| formula | case | functional | remark | result |
|---|---|---|---|---|
| reaction Ru(C6H6)(chd)* → Ru(cyclo[CCHCHCHCHCH])(chd)* + H* on Ru(0001) precovered with 2.5 CN per nm² | 1.59 nm² cell, chd: 1,3-cyclohexadiene | RPBE//rev-vdW-DF2 | this method puts whole depositions too far uphill | surface reaction energy ΔE, each adsorbate in its own cell -1.87 eV |
| OOH(a) → OH(a) + O(a) on the Ir(111) facet | - | r2SCAN+rVV10//rev-vdW-DF2 | not checked against measurements | surface reaction energy ΔE, each adsorbate in its own cell -2.83 eV |
| reaction Rh(C2H4)2(acac)* + H* → Rh(C2H4)2* + Hacac* on Rh(111) | Hacac: acetylacetone (enol), acac: acetylacetonate | optB88-vdW//rev-vdW-DF2 | this method puts whole depositions too far uphill | surface reaction energy ΔE, each adsorbate in its own cell 0.18 eV |
| amorphous HfO2 with 6.7 OH/nm² | reaction AcOH → OAc* + H* (by O-H scission; AcOH = acetic acid), 1.19 nm² cell | HSE06-D3(BJ)//r2SCAN+rVV10 | not checked against measurements; one patch of a glass that a learned potential made; other bonds change too | reaction energy before product desorption, relative to the separated reactants -1.44 eV |
| Ge(100)-(2×1), with one Cl on each dimer atom | etch step (*Ge)GeCl3 + *Ge-Cl → *Ge-*Ge + GeCl4(g), where the two that stay were already bonded before the step (GeCl4 leaving, with a neighbour's Cl; once the site has reacted with 2 Cl2), 1.28 nm² cell | r2SCAN+rVV10 | not checked against measurements; includes the strain of a crowded layer | energy change of the surface reaction up to the adsorbed products, without desorption -0.20 eV |
| glassy CaMgSi2O6 | reaction Ca-O + H2O → Ca-OH + H-O of one molecule with one Ca-O bond, at one 2.36 Å bond picked as typical, with the attacked Ca bonded to 6 O, and the leaving O to 1 Si, 1 Mg and 1 Ca at angles of 104° and 129° to the bond | r2SCAN on r2SCAN+rVV10 geometries | the same calculation in r2SCAN+rVV10 missed its lab check on reaction energies; a learned potential made the glass; other bonds change too; the search is unsure in glasses with a metal; the attacked bond doesn't fully break | net reaction energy E_rxn (reference: molecule in vacuum and empty glass matrix, negative values favorable) 0.88 eV |
| amorphous Al2O3 with 7.2 OH per nm² | reaction [C2H5O]* + MoF6 → F* + [C2H5O]MoF5 at a full inhibitor layer of ethanol (bound by EtOH + OH* → C2H5O* + H2O; 5.4 per nm²), less one molecule per cell,, 1.11 nm² cell | r2SCAN+rVV10 | not checked against measurements; one patch of a glass that a learned potential made; the slab has a lower form | reaction energy before product desorption, relative to the separated reactants -1.72 eV; reaction energy including product desorption, relative to the separated reactants -0.81 eV |
| the reaction AlHCl2* → AlCl2* + H* on Al-terminated θ-CuAl2(001) | - | r2SCAN+rVV10//rev-vdW-DF2 | this method puts whole depositions too far uphill | surface reaction energy ΔE, each adsorbate in its own cell 0.30 eV |
| the reaction cyclo[CH(O)CHCHCHCHCH]* → cyclo[CCH(O)CHCHCHCH]* + H* on Mo(111) | - | RPBE//rev-vdW-DF2 | not checked against measurements | surface reaction energy ΔE, each adsorbate in its own cell -0.17 eV |
| Langmuir–Hinshelwood reaction IrCl3* + SiH3* → IrCl2* + SiH3Cl* on the Si termination of IrSi(011) (axis convention b < a < c) | - | rev-vdW-DF2 | this method puts whole depositions too far uphill; a bond is so stretched that an adsorbate may be little more than its pieces | surface reaction energy ΔE, each adsorbate in its own cell 0.68 eV |
| Si(100)-(2×1), with one H on each dimer atom | reaction Si-H* + GeCl4 → Si-Cl* + GeHCl3, 1.18 nm² cell | optB88-vdW//r2SCAN+rVV10 | not checked against measurements | reaction energy before product desorption, relative to the separated reactants -0.78 eV; reaction energy including product desorption, relative to the separated reactants -0.43 eV; reaction energy for desorption of the gaseous product 0.35 eV |
| elementary step MoCl2* + H* → MoCl* + HCl* on hexagonal MoSi2(10-11) with Si termination | - | RPBE//rev-vdW-DF2 | this method puts whole depositions too far uphill; a bond is so stretched that an adsorbate may be little more than its pieces | surface reaction energy ΔE, each adsorbate in its own cell 0.88 eV |